DFT results

## CaPdAl6 (P4/mmm)
r²SCAN results
room-temperature resistivity: 12.0 uOhm cm

## W3MoSi8 (tungsten molybdenum silicide) (P4/mmm, tetragonal)
r²SCAN results
room-temperature resistivity: 12.5 uOhm cm

## TaW2MoAs4 (Pmm2), on the lattice of TaW2MoP4
r²SCAN results
room-temperature resistivity: 16.8 uOhm cm

## AgCuSi (silver copper silicide) (F-43m, cubic)
PBEsol results
room-temperature resistivity: 6.6 uOhm cm

## Zr6CuSi2 (zirconium copper silicide) (P-62m, hexagonal)
PBEsol results
room-temperature resistivity: 81.3 uOhm cm

## W2Ru2CuAl3 (P4mm)
PBEsol results
room-temperature resistivity: 51.3 uOhm cm

## MoN (molybdenum mononitride) (P63/mmc, hexagonal), at p = 3 GPa
r²SCAN results
room-temperature resistivity: 17.3 uOhm cm

## intermetallic RhCu2Al (P4/mmm, tetragonal)
PBEsol results
room-temperature resistivity: 9.7 uOhm cm

## HfZr2NbN4 (hafnium zirconium niobium nitride) (P3m1, trigonal)
PBEsol results
room-temperature resistivity: 30.9 uOhm cm

## CaY2Ru (P4/mmm)
r²SCAN results
room-temperature resistivity: 12.6 uOhm cm

## C2Hf3N2Ti (Cmmm, orthorhombic)
PBEsol results
room-temperature resistivity: 16.1 uOhm cm

## intermetallic BaZnIn3 (I4mm, tetragonal)
r²SCAN results
room-temperature resistivity: 20.1 uOhm cm

## PRu2SiSr (I4mm, tetragonal)
r²SCAN results
room-temperature resistivity: 21.6 uOhm cm

## intermetallic YZrNi4Ga2 (P-6m2, hexagonal)
PBEsol results
room-temperature resistivity: 23.7 uOhm cm

## TiNiCuAl (F-43m)
r²SCAN results
room-temperature resistivity: 32.9 uOhm cm

## MgPd4Zn2Ga (P4/mmm)
r²SCAN results
room-temperature resistivity: 5.9 uOhm cm

## TiPtCu2 (I4/mmm)
PBEsol results
room-temperature resistivity: 40.4 uOhm cm

## V2CGa (P63/mmc)
r²SCAN results
room-temperature resistivity: 22.0 uOhm cm

## intermetallic TiNbRu4Al2 (P4/mmm, tetragonal)
PBEsol results
room-temperature resistivity: 19.2 uOhm cm

## SbSc2Te (P-6m2, hexagonal)
r²SCAN results
room-temperature resistivity: 22.7 uOhm cm

## Ba3MgO (barium magnesium oxide) (Pm-3m, cubic)
PBEsol results
room-temperature resistivity: 72.9 uOhm cm

## Hf2ZrN (Immm), on the lattice of Hf2TiN
r²SCAN results
room-temperature resistivity: 29.4 uOhm cm

## intermetallic Sc2RuAl (Fm-3m, cubic)
r²SCAN results
room-temperature resistivity: 19.5 uOhm cm

## Nb3GaC2 (P63/mmc)
PBEsol results
room-temperature resistivity: 49.3 uOhm cm